First-principles data

| compound | symmetry | system | method | largest lasting moment of a d shell in the paramagnet [μB] | largest instantaneous moment of a d shell [μB] | mass enhancement of the quasiparticles |
|---|---|---|---|---|---|---|
| HfRhScZn | P4mm | (110) facet, 4.6 Å film | PBEsol+DMFT | 0.016 | 1.213 | 1.013 |